Calculations on the reaction CH3C* → CH3* + C* on Si-terminated HfSi(210) (axes b < c < a) with harmonic transition-state theory on optB88-vdW//rev-vdW-DF2 (remark: the same calculation in rev-vdW-DF2 missed its lab check on barriers; the surface itself rearranges) yield a log10 of the reverse reaction rate per site in s⁻¹ at unit coverages and 300 °C of 6.6. Calculations on Tl-doped Si (Fd-3m, 7.7×10²⁰ cm⁻³, 1.56 at.% substitutional Tl) (periodic array of neutral dopants, at the undoped r2SCAN lattice, no spin-orbit coupling) with r2SCAN (remark: not checked against measurements) yield a valence band maximum relative to the Fermi level in the undoped crystal with the same hole density and a uniform neutralising background of 0.257 eV. With r2SCAN, we obtain for Zr in P63/mmc a length of lattice vector a of 3.245 angstrom and a c lattice constant of 5.155 angstrom. With r2SCAN, we obtain for NiSi in Pnma, No. 62 (MnP-type structure, axes b < a < c, in tension along [010], other stresses relaxed) a lateral strain ε_lat normal to the plane containing the load axis and [100] at 1% longitudinal tensile strain of -0.5 %, a lateral strain ε_lat normal to the plane containing the load axis and [100] at 2.5% longitudinal tensile strain of -1.1 %, a lateral strain ε_lat normal to the plane containing the load axis and [100] at 5% longitudinal tensile strain of -2.2 %, a lateral strain ε_lat normal to the plane containing the load axis and [100] at 7.5% longitudinal tensile strain of -3.3 %, a lateral strain ε_lat normal to the plane containing the load axis and [100] at 8.8% longitudinal tensile strain of -4.0 % and a lateral strain ε_lat normal to the plane containing the load axis and [100] at 10% longitudinal tensile strain of -5.1 %. With harmonic transition-state theory on rev-vdW-DF2, we obtain for the reaction CH3C* → CH2C* + H* on Ru(10-15) (remark: this method missed its lab check on barriers) a log10 of the forward rate coefficient in s⁻¹ at 200 °C of 8.3, a log10 of the forward rate coefficient in s⁻¹ at 300 °C of 9.0, a log10 of the forward rate coefficient in s⁻¹ at 400 °C of 9.5 and a log10 of the reverse reaction rate per site in s⁻¹ at unit coverages and 300 °C of 4.4. With r2SCAN with semicore states, we obtain for a Ga atom (bonded to 5 O at 1.84 to 2.06 Å) in amorphous In-Ga-Zn oxide (In:Ga:Zn = 5:1:3) (defect-free, quenched sample 3) (remark: such values missed their lab check; a learned potential made the glass) a C_Q(⁷¹Ga) of -15.8 MHz. With r2SCAN+rVV10, we obtain for isolated tin atom on a free-standing hexagonal BN monolayer with a divacancy (where it lands) (remark: this method missed its lab check) a distance from the sheet's mid-plane of 1.45 angstrom. With PBE0-D3(BJ) on r2SCAN+rVV10 geometries, we obtain for the reaction Zr-O + H2O → Zr-OH + H-O of one molecule with one Zr-O bond in ZrO2 in non-crystalline form (lowest found in a search over such bonds) (remark: the same calculation in r2SCAN+rVV10 missed its lab check on reaction energies; a learned potential made the glass; the search is unsure in glasses with a metal; the attacked bond doesn't fully break) a net reaction energy E_rxn (reference: molecule in vacuum and empty glass matrix, negative values favorable) of -1.09 eV. Calculations on the gas-phase dissociation InMe(PH3)⁻ → In(PH3)⁻ + CH3 with ωB97M-V//ωB97X-D3(BJ) (remark: not checked against measurements; more diffuse functions might bind the anion more) yield an E_diss at 0 K of 2.06 eV. With LAK on r2SCAN geometries, we obtain for an In atom (neighbours O at 2.07, 2.09, 2.17, 2.18 and 2.28 Å; nearest metal Ga at 3.01 Å; 4.96 Å from the defect) at an O vacancy (charge +1; the missing O was bonded to 2 Ga and 1 Zn; nearest metals Ga at 1.7 Å, Ga at 1.9 Å, Zn at 2.3 Å, Ga at 3.6 Å and In at 3.8 Å) in a-InGaZnO4 at a low density of 4.75 g/cm³ (remark: a learned potential made the glass; this form is never the stable one in HSE06) a spin-up minus spin-down s-electron count in the atomic PAW sphere of 0.004 electrons, an atomic p spin population (PAW sphere) of 0.002 electrons and a nd↑ − nd↓ in the atom's PAW sphere of 0.000 electrons. With optB88-vdW//rev-vdW-DF2, we obtain for the elementary step CH3NCH2* → CH3NCH* + H* at the N/Ti-terminated (100) surface of TiN (remark: not checked against measurements) a reaction energy with each species adsorbed separately of 0.60 eV. With PBEsol with a finer k-mesh on r2SCAN+rVV10 geometries, we obtain for a polar tetragonal (P4mm) KNbO3(001) slab between the (001) faces of two short-circuited iridium electrodes (17 cation planes thick, ending in NbO2, fcc Ir strained to fit the film, abrupt single-domain model) (remark: the same calculation in r2SCAN+rVV10 missed its lab check; sensitive to the k-mesh; carriers spilled into the film in r2SCAN+rVV10, so barriers and fields reflect a pinned band edge, not the interface; includes any change in the interface's bonding) a change in electron Schottky barrier height on polarization reversal (P away from minus toward the electrode) of 0.52 eV. Calculations on an O atom (bonded to 4 In; 3.80 Å from the defect) at an O vacancy holding one H (charge -1; as H on metal; the missing O was bonded to 3 In and 1 Zn; nearest metals In at 1.9 Å, In at 2.2 Å, In at 2.2 Å, In at 2.4 Å and Zn at 2.9 Å) in amorphous In-Ga-Zn-O (In:Ga:Zn = 4:2:3) with LAK on r2SCAN geometries (remark: such values missed their lab check; a learned potential made the glass; it may ionize in a larger cell; metals trap two of the electrons, and in HSE06 such forms are almost never as stable as charge +1) yield a ¹⁷O QCC (C_Q) of 1.63 MHz. Calculations on the reaction H* + H* → H2(g) (recombinative desorption) at neighbouring atoms of two dimers in one row (Si-H and Sn-H) on H/Si(001)-(2×1) (2.36 nm² cell) with HSE06-D3(BJ)//r2SCAN+rVV10 (remark: r2SCAN+rVV10 missed its lab check on barriers) yield an activation energy barrier (Ea) of 1.65 eV, a reverse barrier from the adsorbed products of 0.05 eV and an overall energy barrier including desorption (largest rise from any state to a later one) of 1.72 eV. Calculations on the reaction Mo(NH)F3* → Mo(HF)NF2* on Mo/N-terminated β-Mo2N(001) with r2SCAN+rVV10//rev-vdW-DF2 (remark: this method puts whole depositions too far uphill) yield a reaction energy with each species adsorbed separately of 1.96 eV. With PBEsol, we obtain for W in Im-3m, No. 229 (in compression along [111], other stresses relaxed) (remark: past the first instability in r2SCAN) a compressive true stress σ_true at 30% compressive strain of 556.8 GPa.